1. Ti (titanium) in P6_3/mmc, #194, fully relaxed (0001)[1-100] shear deformation: DFT (r2SCAN) (remark: in r2SCAN the structure is unstable, or nearly so, even before it's strained) d(Ti–Ti) (most elongated Ti–Ti bond, shear strain γ = 0%) 2.872 Å, d(Ti–Ti) (most elongated Ti–Ti bond, shear strain γ = 1.4%) 2.892 Å, d(Ti–Ti) (most elongated Ti–Ti bond, shear strain γ = 3.5%) 2.922 Å, d(Ti–Ti) (most elongated Ti–Ti bond, shear strain γ = 7%) 2.973 Å, d(Ti–Ti) (most elongated Ti–Ti bond, shear strain γ = 10.5%) 3.026 Å, d(Ti–Ti) (most elongated Ti–Ti bond, shear strain γ = 14%) 3.079 Å